Relaxed structures from a DFT study of the ligand transfer F* + Hacac → acac* + HF, which hands acac to a top Al atom (originally bonded to 3 N and 3 F) on AlN(0001), with three F for every four top Al atoms

They can include metastable forms and reference structures, such as a clean host or a free molecule. Learned potentials proposed many of the starting structures, and made any amorphous part.

A slab (Al64C5F12H20N64O2), relaxed in r2SCAN+rVV10 with the first 76 atoms held:
167
Lattice="12.415 0 0 -6.2075 10.7517 0 0 0 27.5" pbc="T T F"
H 1.543 0.901 6
H 4.665 0.901 6
H 7.751 0.901 6
H 10.872 0.901 6
H 0 3.574 6
H 6.208 3.574 6
H -1.561 6.277 6
H 1.561 6.277 6
H 4.647 6.277 6
H 7.768 6.277 6
H -3.103 8.949 6
H 3.104 8.949 6
N 1.554 0.895 7.023
N 4.654 0.895 7.023
N 7.761 0.895 7.023
N 10.862 0.895 7.023
N 0 3.586 7.022
N 3.104 3.584 7.022
N 6.208 3.586 7.022
N 9.311 3.584 7.022
N -1.55 6.271 7.023
N 1.55 6.271 7.023
N 4.658 6.271 7.023
N 7.758 6.271 7.023
N -3.104 8.962 7.022
N 0 8.96 7.022
N 3.104 8.962 7.022
N 6.208 8.96 7.022
Al 0 1.792 7.617
Al 6.208 1.792 7.617
Al 3.104 1.865 7.586
Al 9.311 1.865 7.586
Al -1.615 4.443 7.586
Al 1.616 4.443 7.586
Al 4.592 4.443 7.586
Al 7.823 4.443 7.586
Al -3.104 7.168 7.617
Al 0 7.241 7.586
Al 3.104 7.168 7.617
Al 6.208 7.241 7.586
Al -4.719 9.819 7.586
Al -1.488 9.819 7.586
Al 1.488 9.819 7.586
Al 4.719 9.819 7.586
N 0 1.792 9.481
N 3.104 1.792 9.481
N 6.207 1.792 9.481
N 9.311 1.792 9.481
N -1.552 4.48 9.481
N 1.552 4.48 9.481
N 4.656 4.48 9.481
N 7.759 4.48 9.481
N -3.104 7.168 9.481
N 0 7.168 9.481
N 3.104 7.168 9.481
N 6.207 7.168 9.481
N -4.656 9.856 9.481
N -1.552 9.856 9.481
N 1.552 9.856 9.481
N 4.656 9.856 9.481
Al 1.552 0.896 10.069
Al 4.656 0.896 10.069
Al 7.759 0.896 10.069
Al 10.863 0.896 10.069
Al 0 3.584 10.069
Al 3.104 3.584 10.069
Al 6.207 3.584 10.069
Al 9.311 3.584 10.069
Al -1.552 6.272 10.069
Al 1.552 6.272 10.069
Al 4.656 6.272 10.069
Al 7.759 6.272 10.069
Al -3.104 8.96 10.069
Al 0 8.96 10.069
Al 3.104 8.96 10.069
Al 6.208 8.96 10.069
N 1.552 0.929 11.93
N 7.758 0.929 11.925
N 3.111 3.581 11.947
N 6.199 3.58 11.95
N 1.557 6.268 11.943
N 4.652 6.283 11.946
N 7.758 6.264 11.947
N 4.656 0.867 11.973
N 10.866 0.872 11.969
N -0.008 3.585 11.957
N 9.322 3.587 11.958
N -1.557 6.276 11.955
N -3.095 8.952 11.956
N -0.01 8.958 11.954
N 3.113 8.958 11.953
N 6.2 8.961 11.957
Al -4.653 9.884 12.49
Al 1.55 9.885 12.485
Al -0.01 1.792 12.577
Al 3.115 1.792 12.572
Al 6.199 1.789 12.572
Al 9.321 1.794 12.577
Al -1.553 4.492 12.595
Al 1.557 4.473 12.558
Al 4.652 4.495 12.55
Al 7.76 4.468 12.57
Al -3.115 7.156 12.579
Al 0.006 7.16 12.565
Al 3.097 7.166 12.571
Al 6.212 7.163 12.568
Al -1.552 9.828 12.634
Al 4.656 9.837 12.631
N -4.647 9.946 14.317
N 1.547 9.944 14.31
N 6.184 1.79 14.447
N 7.745 4.442 14.447
N 1.578 4.451 14.431
N 4.645 4.52 14.43
N 0.028 7.155 14.438
N 3.083 7.167 14.448
N 6.22 7.163 14.449
N -0.019 1.793 14.452
N 3.134 1.802 14.463
N 9.333 1.789 14.452
N -1.542 4.516 14.499
N -3.143 7.146 14.455
N -1.552 9.762 14.617
N 4.655 9.772 14.609
Al 1.552 0.927 15.029
Al 7.762 0.928 15.022
Al 0.002 3.584 15.031
Al 3.141 3.588 15.011
Al 6.181 3.582 15.008
Al -3.256 8.912 15.048
Al 0.153 8.916 15.04
Al 2.95 8.932 15.025
Al 6.359 8.929 15.025
Al 4.662 0.87 15.125
Al 10.862 0.886 15.133
Al 9.317 3.579 15.086
Al 1.556 6.242 15.093
Al 7.74 6.225 15.113
Al -1.552 6.329 15.09
Al 4.651 6.311 15.06
F -4.661 8.591 16.305
F 1.556 8.592 16.299
F 1.597 0.786 16.694
F 7.684 0.757 16.682
F 0.284 3.537 16.717
O 5.602 3.476 16.681
F 9.325 3.547 16.746
F 1.558 5.982 16.741
F 4.609 6.407 16.726
F -1.548 6.782 16.703
F 4.609 0.83 16.792
F 10.902 0.806 16.792
F 7.616 5.963 16.753
H 1.731 3.645 16.921
O 2.76 3.551 16.913
C 5.632 3.384 17.944
C 3.135 3.305 18.203
H 7.502 2.517 18.291
H 7.503 4.26 18.309
C 6.93 3.387 18.636
H 1.398 2.247 18.739
C 4.416 3.261 18.659
H 1.307 3.978 19.041
C 1.971 3.11 19.094
H 4.505 3.101 19.723
H 6.825 3.367 19.716
H 2.288 2.949 20.119

A slab (Al64C5F12H20N64O2), relaxed in r2SCAN+rVV10 with the first 76 atoms held:
167
Lattice="12.415 0 0 -6.2075 10.7517 0 0 0 27.5" pbc="T T F"
H 1.543 0.901 6
H 4.665 0.901 6
H 7.751 0.901 6
H 10.872 0.901 6
H 0 3.574 6
H 6.208 3.574 6
H -1.561 6.277 6
H 1.561 6.277 6
H 4.647 6.277 6
H 7.768 6.277 6
H -3.103 8.949 6
H 3.104 8.949 6
N 1.554 0.895 7.023
N 4.654 0.895 7.023
N 7.761 0.895 7.023
N 10.862 0.895 7.023
N 0 3.586 7.022
N 3.104 3.584 7.022
N 6.208 3.586 7.022
N 9.311 3.584 7.022
N -1.55 6.271 7.023
N 1.55 6.271 7.023
N 4.658 6.271 7.023
N 7.758 6.271 7.023
N -3.104 8.962 7.022
N 0 8.96 7.022
N 3.104 8.962 7.022
N 6.208 8.96 7.022
Al 0 1.792 7.617
Al 6.208 1.792 7.617
Al 3.104 1.865 7.586
Al 9.311 1.865 7.586
Al -1.615 4.443 7.586
Al 1.616 4.443 7.586
Al 4.592 4.443 7.586
Al 7.823 4.443 7.586
Al -3.104 7.168 7.617
Al 0 7.241 7.586
Al 3.104 7.168 7.617
Al 6.208 7.241 7.586
Al -4.719 9.819 7.586
Al -1.488 9.819 7.586
Al 1.488 9.819 7.586
Al 4.719 9.819 7.586
N 0 1.792 9.481
N 3.104 1.792 9.481
N 6.207 1.792 9.481
N 9.311 1.792 9.481
N -1.552 4.48 9.481
N 1.552 4.48 9.481
N 4.656 4.48 9.481
N 7.759 4.48 9.481
N -3.104 7.168 9.481
N 0 7.168 9.481
N 3.104 7.168 9.481
N 6.207 7.168 9.481
N -4.656 9.856 9.481
N -1.552 9.856 9.481
N 1.552 9.856 9.481
N 4.656 9.856 9.481
Al 1.552 0.896 10.069
Al 4.656 0.896 10.069
Al 7.759 0.896 10.069
Al 10.863 0.896 10.069
Al 0 3.584 10.069
Al 3.104 3.584 10.069
Al 6.207 3.584 10.069
Al 9.311 3.584 10.069
Al -1.552 6.272 10.069
Al 1.552 6.272 10.069
Al 4.656 6.272 10.069
Al 7.759 6.272 10.069
Al -3.104 8.96 10.069
Al 0 8.96 10.069
Al 3.104 8.96 10.069
Al 6.208 8.96 10.069
N 1.552 0.929 11.93
N 7.758 0.929 11.925
N 3.111 3.581 11.947
N 1.557 6.267 11.943
N 4.652 6.283 11.946
N 7.758 6.264 11.947
N 4.656 0.867 11.974
N 10.866 0.872 11.969
N -0.008 3.585 11.957
N 6.199 3.58 11.95
N 9.322 3.587 11.958
N -1.557 6.276 11.955
N -3.095 8.952 11.956
N -0.01 8.958 11.954
N 3.113 8.959 11.953
N 6.2 8.961 11.957
Al 4.652 4.495 12.55
Al -4.653 9.884 12.489
Al 1.55 9.885 12.485
Al -0.01 1.792 12.578
Al 3.114 1.792 12.572
Al 6.199 1.789 12.572
Al 9.321 1.794 12.577
Al -1.553 4.492 12.595
Al 1.557 4.473 12.558
Al 7.76 4.469 12.57
Al -3.115 7.156 12.579
Al 0.006 7.16 12.564
Al 3.097 7.166 12.57
Al 6.213 7.164 12.567
Al -1.552 9.828 12.634
Al 4.656 9.837 12.631
N -4.647 9.946 14.317
N 1.547 9.945 14.31
N 6.184 1.79 14.447
N 7.746 4.442 14.446
N 1.578 4.451 14.432
N 4.645 4.52 14.43
N 0.029 7.155 14.438
N 3.083 7.167 14.447
N 6.22 7.163 14.448
N -0.019 1.793 14.452
N 3.134 1.803 14.464
N 9.333 1.79 14.452
N -1.542 4.517 14.499
N -3.143 7.146 14.455
N -1.552 9.762 14.617
N 4.656 9.772 14.609
Al 1.552 0.926 15.029
Al 7.762 0.928 15.022
Al 0.002 3.584 15.031
Al 3.141 3.588 15.01
Al 6.181 3.582 15.007
Al -3.256 8.912 15.048
Al 0.154 8.916 15.04
Al 2.95 8.932 15.025
Al 6.359 8.929 15.025
Al 4.662 0.87 15.126
Al 10.862 0.886 15.133
Al 9.317 3.579 15.085
Al 1.556 6.242 15.092
Al 7.74 6.225 15.112
Al -1.551 6.33 15.09
Al 4.651 6.311 15.059
F -4.662 8.59 16.304
F 1.556 8.592 16.299
F 1.595 0.785 16.694
F 7.682 0.759 16.682
F 0.283 3.537 16.717
O 5.601 3.474 16.68
F 9.325 3.548 16.745
F 1.559 5.983 16.74
F 4.61 6.409 16.725
F -1.548 6.785 16.702
F 4.608 0.832 16.793
F 10.898 0.805 16.792
F 7.615 5.963 16.753
H 1.731 3.645 16.922
O 2.76 3.552 16.914
C 5.633 3.39 17.943
C 3.137 3.32 18.206
H 7.505 2.528 18.295
H 7.503 4.27 18.299
C 6.932 3.4 18.634
C 4.418 3.274 18.66
H 1.384 2.29 18.757
H 1.325 4.025 19.047
C 1.974 3.146 19.103
H 4.508 3.125 19.726
H 6.828 3.389 19.714
H 2.293 2.987 20.127

A slab (Al64C5F12H20N64O2), relaxed in r2SCAN+rVV10 with the first 76 atoms held:
167
Lattice="12.415 0 0 -6.2075 10.7517 0 0 0 27.5" pbc="T T F"
H 1.543 0.901 6
H 4.665 0.901 6
H 7.751 0.901 6
H 10.872 0.901 6
H 0 3.574 6
H 6.208 3.574 6
H -1.561 6.277 6
H 1.561 6.277 6
H 4.647 6.277 6
H 7.768 6.277 6
H -3.103 8.949 6
H 3.104 8.949 6
N 1.554 0.895 7.023
N 4.654 0.895 7.023
N 7.761 0.895 7.023
N 10.862 0.895 7.023
N 0 3.586 7.022
N 3.104 3.584 7.022
N 6.208 3.586 7.022
N 9.311 3.584 7.022
N -1.55 6.271 7.023
N 1.55 6.271 7.023
N 4.658 6.271 7.023
N 7.758 6.271 7.023
N -3.104 8.962 7.022
N 0 8.96 7.022
N 3.104 8.962 7.022
N 6.208 8.96 7.022
Al 0 1.792 7.617
Al 6.208 1.792 7.617
Al 3.104 1.865 7.586
Al 9.311 1.865 7.586
Al -1.615 4.443 7.586
Al 1.616 4.443 7.586
Al 4.592 4.443 7.586
Al 7.823 4.443 7.586
Al -3.104 7.168 7.617
Al 0 7.241 7.586
Al 3.104 7.168 7.617
Al 6.208 7.241 7.586
Al -4.719 9.819 7.586
Al -1.488 9.819 7.586
Al 1.488 9.819 7.586
Al 4.719 9.819 7.586
N 0 1.792 9.481
N 3.104 1.792 9.481
N 6.207 1.792 9.481
N 9.311 1.792 9.481
N -1.552 4.48 9.481
N 1.552 4.48 9.481
N 4.656 4.48 9.481
N 7.759 4.48 9.481
N -3.104 7.168 9.481
N 0 7.168 9.481
N 3.104 7.168 9.481
N 6.207 7.168 9.481
N -4.656 9.856 9.481
N -1.552 9.856 9.481
N 1.552 9.856 9.481
N 4.656 9.856 9.481
Al 1.552 0.896 10.069
Al 4.656 0.896 10.069
Al 7.759 0.896 10.069
Al 10.863 0.896 10.069
Al 0 3.584 10.069
Al 3.104 3.584 10.069
Al 6.207 3.584 10.069
Al 9.311 3.584 10.069
Al -1.552 6.272 10.069
Al 1.552 6.272 10.069
Al 4.656 6.272 10.069
Al 7.759 6.272 10.069
Al -3.104 8.96 10.069
Al 0 8.96 10.069
Al 3.104 8.96 10.069
Al 6.208 8.96 10.069
N 1.545 0.89 11.94
N 3.113 3.608 11.93
N -1.521 6.247 11.922
N 1.56 6.273 11.946
N 7.75 6.274 11.943
N -3.103 8.954 11.933
N 3.093 8.965 11.949
N 6.201 8.961 11.949
N 4.66 0.879 11.958
N 7.739 0.907 11.971
N 10.865 0.91 11.965
N 0.009 3.558 11.959
N 6.21 3.579 11.981
N 9.304 3.595 11.962
N 4.657 6.286 11.956
N -0.008 8.961 11.961
Al 3.102 1.812 12.485
Al -3.074 7.144 12.476
Al -4.657 9.846 12.543
Al 0.014 1.779 12.612
Al 6.183 1.791 12.625
Al 9.298 1.805 12.586
Al -1.539 4.462 12.584
Al 1.551 4.48 12.566
Al 4.659 4.494 12.577
Al 7.762 4.495 12.609
Al 0.009 7.164 12.568
Al 3.099 7.174 12.563
Al 6.207 7.178 12.576
Al -1.564 9.833 12.59
Al 1.541 9.863 12.579
Al 4.648 9.863 12.557
N 3.094 1.855 14.314
N -3.016 7.112 14.288
N 1.556 4.482 14.438
N 0.023 7.164 14.442
N 3.101 7.189 14.447
N -4.649 9.83 14.418
N 4.634 9.863 14.428
N 0.06 1.726 14.54
N 9.287 1.811 14.464
N -1.515 4.444 14.461
N 4.654 4.527 14.463
N 7.759 4.557 14.521
N 6.21 7.196 14.484
N -1.612 9.795 14.516
N 1.541 9.857 14.468
N 6.112 1.775 14.554
Al 1.694 0.844 15.007
Al 4.483 0.85 15.021
Al 3.104 3.599 15.016
Al -1.516 6.245 15.027
Al 4.652 6.306 15.044
Al 7.838 6.408 15.002
Al -3.192 8.813 15.028
Al 3.097 8.965 14.999
Al 7.728 0.906 15.108
Al 10.845 0.903 15.051
Al 0.035 3.566 15.117
Al 6.192 3.623 15.125
Al 9.322 3.608 15.119
Al 1.55 6.261 15.053
Al -0.007 8.936 15.094
Al 6.2 9.005 15.086
F 3.036 0.393 16.292
F -4.195 7.794 16.281
F 10.621 0.701 16.74
F 3.184 3.324 16.662
F 1.664 6.276 16.717
F -1.732 6.461 16.661
F 6.155 9.344 16.724
F 7.718 0.855 16.77
F 0.104 3.473 16.769
F 9.301 3.637 16.772
F 6.181 3.746 16.785
O 4.567 6.621 16.793
F 0.022 9.038 16.76
O 3.395 9.236 16.865
H 3.8 10.198 16.929
C 4.063 6.513 17.954
C 3.062 8.818 18.133
H 5.069 4.678 18.343
H 3.319 4.653 18.469
H 1.411 10.046 18.499
C 3.361 7.578 18.586
C 4.214 5.249 18.697
H 9.143 0.042 18.895
C 2.391 9.847 18.943
H 3.012 7.366 19.586
H 4.24 5.419 19.772
H 2.285 9.524 19.974

A slab (Al64C5F11H19N64O2), relaxed in r2SCAN+rVV10 with the first 76 atoms held:
165
Lattice="12.415 0 0 -6.2075 10.7517 0 0 0 27.5" pbc="T T F"
H 1.543 0.901 6
H 4.665 0.901 6
H 7.751 0.901 6
H 10.872 0.901 6
H 0 3.574 6
H 6.208 3.574 6
H -1.561 6.277 6
H 1.561 6.277 6
H 4.647 6.277 6
H 7.768 6.277 6
H -3.103 8.949 6
H 3.104 8.949 6
N 1.554 0.895 7.023
N 4.654 0.895 7.023
N 7.761 0.895 7.023
N 10.862 0.895 7.023
N 0 3.586 7.022
N 3.104 3.584 7.022
N 6.208 3.586 7.022
N 9.311 3.584 7.022
N -1.55 6.271 7.023
N 1.55 6.271 7.023
N 4.658 6.271 7.023
N 7.758 6.271 7.023
N -3.104 8.962 7.022
N 0 8.96 7.022
N 3.104 8.962 7.022
N 6.208 8.96 7.022
Al 0 1.792 7.617
Al 6.208 1.792 7.617
Al 3.104 1.865 7.586
Al 9.311 1.865 7.586
Al -1.615 4.443 7.586
Al 1.616 4.443 7.586
Al 4.592 4.443 7.586
Al 7.823 4.443 7.586
Al -3.104 7.168 7.617
Al 0 7.241 7.586
Al 3.104 7.168 7.617
Al 6.208 7.241 7.586
Al -4.719 9.819 7.586
Al -1.488 9.819 7.586
Al 1.488 9.819 7.586
Al 4.719 9.819 7.586
N 0 1.792 9.481
N 3.104 1.792 9.481
N 6.207 1.792 9.481
N 9.311 1.792 9.481
N -1.552 4.48 9.481
N 1.552 4.48 9.481
N 4.656 4.48 9.481
N 7.759 4.48 9.481
N -3.104 7.168 9.481
N 0 7.168 9.481
N 3.104 7.168 9.481
N 6.207 7.168 9.481
N -4.656 9.856 9.481
N -1.552 9.856 9.481
N 1.552 9.856 9.481
N 4.656 9.856 9.481
Al 1.552 0.896 10.069
Al 4.656 0.896 10.069
Al 7.759 0.896 10.069
Al 10.863 0.896 10.069
Al 0 3.584 10.069
Al 3.104 3.584 10.069
Al 6.207 3.584 10.069
Al 9.311 3.584 10.069
Al -1.552 6.272 10.069
Al 1.552 6.272 10.069
Al 4.656 6.272 10.069
Al 7.759 6.272 10.069
Al -3.104 8.96 10.069
Al 0 8.96 10.069
Al 3.104 8.96 10.069
Al 6.208 8.96 10.069
N 7.762 0.94 11.932
N 3.118 3.56 11.942
N -1.53 6.268 11.914
N 1.57 6.26 11.932
N 7.736 6.281 11.932
N 3.097 8.949 11.95
N -0.01 8.968 11.934
N 1.552 0.872 11.969
N 4.665 0.876 11.973
N 10.852 0.895 11.967
N -0.001 3.571 11.98
N 6.215 3.587 11.955
N 9.315 3.614 11.966
N 4.64 6.272 11.953
N -3.1 8.966 11.951
N 6.192 8.971 11.982
Al 1.587 4.472 12.527
Al -3.097 7.157 12.467
Al 0.022 7.173 12.51
Al 1.541 9.893 12.489
Al 0.001 1.753 12.571
Al 3.112 1.77 12.589
Al 6.203 1.801 12.595
Al 9.309 1.823 12.595
Al -1.556 4.508 12.566
Al 4.66 4.474 12.563
Al 7.754 4.503 12.589
Al 3.096 7.161 12.586
Al 6.183 7.174 12.578
Al -4.65 9.827 12.63
Al -1.551 9.835 12.632
Al 4.626 9.856 12.617
N -3.065 7.082 14.269
N 1.52 9.953 14.313
N 1.596 4.446 14.406
N 4.649 4.474 14.431
N 0.058 7.174 14.352
N 0.006 1.768 14.47
N 3.114 1.76 14.47
N 6.194 1.819 14.477
N 9.308 1.881 14.48
N -1.497 4.55 14.498
N 7.755 4.558 14.486
N 3.067 7.146 14.489
N 6.155 7.162 14.468
N -4.634 9.778 14.546
N 4.551 9.854 14.528
N -1.536 9.774 14.576
Al 0.034 3.579 14.785
Al 7.757 0.939 15.047
Al -1.499 6.402 14.996
Al 7.782 6.389 14.981
Al 0.127 8.917 15.029
Al 2.923 8.949 15.009
Al 1.577 0.847 15.112
Al 4.666 0.866 15.119
Al 10.821 0.922 15.134
Al 3.133 3.554 15.052
Al 6.208 3.617 15.079
Al 9.315 3.672 15.119
Al 1.502 6.229 15.087
Al 4.621 6.244 15.067
Al -3.094 8.731 15.143
Al 6.146 8.947 15.156
F -4.285 7.574 16.332
F -1.677 7.617 16.327
F 1.526 8.503 16.276
F 0.861 5.823 16.604
F 7.807 0.641 16.683
F 6.194 3.763 16.739
F 9.397 4.055 16.741
F 4.623 0.825 16.785
F 1.546 0.873 16.771
F 10.878 1.104 16.778
O 3.012 3.713 16.779
O 4.398 6.191 16.796
F 5.848 8.95 16.793
C 3.275 3.748 18.038
C 4.554 5.899 18.044
H 6.372 6.911 18.415
H 3.301 1.705 18.502
C 3.983 4.785 18.644
H 1.729 2.438 18.66
C 5.37 6.845 18.847
H 4.957 7.852 18.764
C 2.79 2.607 18.851
H 4.152 4.682 19.706
H 2.972 2.757 19.911
H 5.436 6.543 19.888

A slab (Al64C5F12H20N64O2), relaxed in r2SCAN+rVV10 with the first 76 atoms held:
167
Lattice="12.415 0 0 -6.2075 10.7517 0 0 0 27.5" pbc="T T F"
H 1.543 0.901 6
H 4.665 0.901 6
H 7.751 0.901 6
H 10.872 0.901 6
H 0 3.574 6
H 6.208 3.574 6
H -1.561 6.277 6
H 1.561 6.277 6
H 4.647 6.277 6
H 7.768 6.277 6
H -3.103 8.949 6
H 3.104 8.949 6
N 1.554 0.895 7.023
N 4.654 0.895 7.023
N 7.761 0.895 7.023
N 10.862 0.895 7.023
N 0 3.586 7.022
N 3.104 3.584 7.022
N 6.208 3.586 7.022
N 9.311 3.584 7.022
N -1.55 6.271 7.023
N 1.55 6.271 7.023
N 4.658 6.271 7.023
N 7.758 6.271 7.023
N -3.104 8.962 7.022
N 0 8.96 7.022
N 3.104 8.962 7.022
N 6.208 8.96 7.022
Al 0 1.792 7.617
Al 6.208 1.792 7.617
Al 3.104 1.865 7.586
Al 9.311 1.865 7.586
Al -1.615 4.443 7.586
Al 1.616 4.443 7.586
Al 4.592 4.443 7.586
Al 7.823 4.443 7.586
Al -3.104 7.168 7.617
Al 0 7.241 7.586
Al 3.104 7.168 7.617
Al 6.208 7.241 7.586
Al -4.719 9.819 7.586
Al -1.488 9.819 7.586
Al 1.488 9.819 7.586
Al 4.719 9.819 7.586
N 0 1.792 9.481
N 3.104 1.792 9.481
N 6.207 1.792 9.481
N 9.311 1.792 9.481
N -1.552 4.48 9.481
N 1.552 4.48 9.481
N 4.656 4.48 9.481
N 7.759 4.48 9.481
N -3.104 7.168 9.481
N 0 7.168 9.481
N 3.104 7.168 9.481
N 6.207 7.168 9.481
N -4.656 9.856 9.481
N -1.552 9.856 9.481
N 1.552 9.856 9.481
N 4.656 9.856 9.481
Al 1.552 0.896 10.069
Al 4.656 0.896 10.069
Al 7.759 0.896 10.069
Al 10.863 0.896 10.069
Al 0 3.584 10.069
Al 3.104 3.584 10.069
Al 6.207 3.584 10.069
Al 9.311 3.584 10.069
Al -1.552 6.272 10.069
Al 1.552 6.272 10.069
Al 4.656 6.272 10.069
Al 7.759 6.272 10.069
Al -3.104 8.96 10.069
Al 0 8.96 10.069
Al 3.104 8.96 10.069
Al 6.208 8.96 10.069
N 1.554 0.887 11.949
N 7.758 0.931 11.919
N 3.11 3.573 11.945
N 6.204 3.585 11.938
N 9.314 3.593 11.944
N 3.107 8.948 11.945
N -0.004 8.95 11.939
N 4.663 0.883 11.958
N 10.854 0.882 11.959
N -0.001 3.575 11.974
N -1.553 6.277 11.952
N 1.557 6.269 11.951
N 4.652 6.278 11.955
N 7.758 6.287 11.95
N -3.096 8.964 11.965
N 6.194 8.965 11.98
Al 0 1.753 12.549
Al -1.567 4.493 12.545
Al 1.581 4.48 12.546
Al 7.75 4.487 12.539
Al 1.549 9.884 12.469
Al 3.112 1.779 12.582
Al 6.202 1.799 12.572
Al 9.308 1.802 12.565
Al 4.658 4.481 12.561
Al -3.104 7.177 12.582
Al 0.006 7.166 12.573
Al 3.102 7.163 12.588
Al 6.201 7.171 12.594
Al -4.655 9.848 12.601
Al -1.534 9.847 12.61
Al 4.633 9.848 12.623
N 1.548 9.95 14.283
N -0.007 1.763 14.43
N 6.205 1.814 14.44
N 9.308 1.835 14.444
N 1.569 4.453 14.439
N 4.651 4.483 14.426
N 7.759 4.491 14.401
N 3.118 1.774 14.456
N -1.547 4.478 14.459
N -3.101 7.161 14.454
N 0.016 7.16 14.457
N 3.088 7.157 14.478
N 6.203 7.155 14.497
N -4.66 9.847 14.482
N -1.477 9.817 14.525
N 4.571 9.843 14.555
Al 0.011 3.558 14.758
Al 7.753 0.925 15.018
Al 6.201 3.595 15.041
Al 9.289 3.603 15.011
Al 7.769 6.267 15.016
Al 0.157 8.948 15.006
Al 2.934 8.949 15.017
Al 1.566 0.886 15.097
Al 4.683 0.891 15.104
Al 10.831 0.919 15.118
Al 3.133 3.563 15.068
Al 1.542 6.247 15.139
Al -1.541 6.296 15.088
Al 4.637 6.251 15.086
Al -3.086 8.953 15.119
Al 6.188 8.961 15.128
F 1.559 8.581 16.276
F 7.843 0.661 16.656
F 1.469 1.053 16.741
F 10.852 1.23 16.747
F 6.269 3.706 16.7
F 9.123 3.955 16.741
F -1.546 6.206 16.741
F 4.701 0.911 16.762
O 3.162 3.689 16.786
F 1.43 5.943 16.768
F 7.963 5.937 16.752
O 4.5 6.235 16.81
F -3.088 8.87 16.77
F 6.124 8.906 16.785
H 8.529 4.932 16.897
C 3.387 3.752 18.048
C 4.544 5.98 18.075
H 3.404 1.699 18.493
H 6.215 7.173 18.589
H 1.85 2.454 18.7
C 4.028 4.831 18.658
H 4.685 7.978 18.764
C 2.919 2.607 18.863
C 5.185 7.02 18.921
H 4.14 4.761 19.729
H 3.127 2.746 19.92
H 5.166 6.757 19.975

A slab (Al64C5F12H20N64O2), relaxed in r2SCAN+rVV10 with the first 76 atoms held:
167
Lattice="12.415 0 0 -6.2075 10.7517 0 0 0 27.5" pbc="T T F"
H 1.543 0.901 6
H 4.665 0.901 6
H 7.751 0.901 6
H 10.872 0.901 6
H 0 3.574 6
H 6.208 3.574 6
H -1.561 6.277 6
H 1.561 6.277 6
H 4.647 6.277 6
H 7.768 6.277 6
H -3.103 8.949 6
H 3.104 8.949 6
N 1.554 0.895 7.023
N 4.654 0.895 7.023
N 7.761 0.895 7.023
N 10.862 0.895 7.023
N 0 3.586 7.022
N 3.104 3.584 7.022
N 6.208 3.586 7.022
N 9.311 3.584 7.022
N -1.55 6.271 7.023
N 1.55 6.271 7.023
N 4.658 6.271 7.023
N 7.758 6.271 7.023
N -3.104 8.962 7.022
N 0 8.96 7.022
N 3.104 8.962 7.022
N 6.208 8.96 7.022
Al 0 1.792 7.617
Al 6.208 1.792 7.617
Al 3.104 1.865 7.586
Al 9.311 1.865 7.586
Al -1.615 4.443 7.586
Al 1.616 4.443 7.586
Al 4.592 4.443 7.586
Al 7.823 4.443 7.586
Al -3.104 7.168 7.617
Al 0 7.241 7.586
Al 3.104 7.168 7.617
Al 6.208 7.241 7.586
Al -4.719 9.819 7.586
Al -1.488 9.819 7.586
Al 1.488 9.819 7.586
Al 4.719 9.819 7.586
N 0 1.792 9.481
N 3.104 1.792 9.481
N 6.207 1.792 9.481
N 9.311 1.792 9.481
N -1.552 4.48 9.481
N 1.552 4.48 9.481
N 4.656 4.48 9.481
N 7.759 4.48 9.481
N -3.104 7.168 9.481
N 0 7.168 9.481
N 3.104 7.168 9.481
N 6.207 7.168 9.481
N -4.656 9.856 9.481
N -1.552 9.856 9.481
N 1.552 9.856 9.481
N 4.656 9.856 9.481
Al 1.552 0.896 10.069
Al 4.656 0.896 10.069
Al 7.759 0.896 10.069
Al 10.863 0.896 10.069
Al 0 3.584 10.069
Al 3.104 3.584 10.069
Al 6.207 3.584 10.069
Al 9.311 3.584 10.069
Al -1.552 6.272 10.069
Al 1.552 6.272 10.069
Al 4.656 6.272 10.069
Al 7.759 6.272 10.069
Al -3.104 8.96 10.069
Al 0 8.96 10.069
Al 3.104 8.96 10.069
Al 6.208 8.96 10.069
N 7.761 0.932 11.922
N 3.115 3.572 11.943
N 6.212 3.584 11.945
N -1.558 6.283 11.945
N 1.557 6.266 11.94
N 4.648 6.274 11.948
N 7.755 6.277 11.95
N 3.105 8.946 11.945
N -0.005 8.956 11.938
N 1.551 0.899 11.951
N 4.664 0.88 11.966
N 10.858 0.879 11.966
N -0.007 3.577 11.978
N 9.317 3.594 11.953
N -3.094 8.965 11.963
N 6.194 8.965 11.97
Al 1.58 4.479 12.537
Al 1.549 9.886 12.472
Al -0.008 1.762 12.563
Al 3.116 1.784 12.582
Al 6.207 1.8 12.583
Al 9.312 1.804 12.582
Al -1.572 4.507 12.562
Al 4.665 4.479 12.561
Al 7.759 4.482 12.58
Al -3.113 7.171 12.575
Al 0.007 7.165 12.556
Al 3.099 7.157 12.58
Al 6.199 7.163 12.578
Al -1.532 9.844 12.613
Al 4.632 9.841 12.612
Al -4.655 9.856 12.561
N 1.545 9.943 14.287
N 1.575 4.45 14.421
N 4.662 4.483 14.426
N -3.121 7.175 14.443
N 0.026 7.163 14.418
N -4.658 9.86 14.432
N -0.017 1.78 14.464
N 3.122 1.779 14.46
N 6.204 1.806 14.454
N 9.322 1.818 14.457
N -1.537 4.528 14.472
N 7.77 4.485 14.453
N 3.079 7.145 14.467
N 6.182 7.165 14.463
N -1.493 9.8 14.561
N 4.584 9.808 14.556
Al 0.004 3.588 14.766
Al 7.761 0.923 15.034
Al -3.109 8.944 15.041
Al 0.164 8.926 15.017
Al 2.927 8.932 15.005
Al 6.202 8.95 15.037
Al 1.566 0.899 15.076
Al 4.684 0.896 15.12
Al 10.825 0.895 15.138
Al 3.138 3.576 15.055
Al 6.214 3.594 15.075
Al 9.313 3.601 15.106
Al 1.529 6.241 15.116
Al -1.543 6.341 15.09
Al 4.637 6.251 15.067
Al 7.75 6.263 15.081
F 1.564 8.548 16.272
F 7.778 0.604 16.664
F 1.529 0.883 16.736
F 6.145 3.637 16.731
F 9.48 3.642 16.749
F 1.311 5.901 16.731
F 7.702 6.371 16.739
F -1.52 6.757 16.701
F 4.625 0.824 16.779
F 10.922 0.83 16.787
O 3.108 3.716 16.776
O 4.461 6.305 16.795
F -3.531 8.976 16.784
F 6.579 8.968 16.754
H -4.621 8.991 16.916
C 3.366 3.785 18.031
C 4.572 5.994 18.046
H 3.446 1.75 18.52
C 4.04 4.852 18.627
H 6.374 6.918 18.567
H 1.853 2.447 18.663
H 4.978 7.98 18.684
C 2.909 2.642 18.857
C 5.326 6.965 18.88
H 4.193 4.763 19.692
H 3.081 2.806 19.917
H 5.253 6.741 19.94
